Calculated properties

Crystal & Space group & System & Theory & Remark & Result \\
\hline
GaGeO$_3$ & #162 & vacant O site (Va$_{\mathrm{O}}$), in the growth that favours it most & r²SCAN with HSE06 band edges & - & formation energy (charge +2, Fermi level at VBM) -1.59 eV; formation energy (charge +1, Fermi level at VBM) -0.19 eV; formation energy (charge 0, Fermi level at VBM) 1.44 eV \\
CrTiTe4 & C2/m & - & r²SCAN+rVV10 & - & energy per unit area required to peel a layer from the bulk 21.8 meV/Å²; E$_{exfol}$/atom 90 meV per atom; N(E$_F$) of the monolayer 0.30 per eV per atom; monolayer work function 5.28 eV; net moment μ$_{net}$ of the free-standing layer 2.67 μB per formula unit \\
NaBNH$_5$ & #61 & - & r²SCAN+rVV10 & - & energy per unit area required to peel a layer from the bulk 15.3 meV/Å²; E$_{exfol}$/atom 19 meV per atom; IE (monolayer) 5.16 eV; monolayer electron affinity 0.66 eV \\
Sc$_2$O$_2$S & #194 & substitutional N impurity at the O site (N$_{\mathrm{O}}$) & hybrid DFT (HSE06) & further charges may be stable & acceptor level (0/-) above E$_v$ 0.31 eV; acceptor level (0/-) below E$_c$ 2.88 eV \\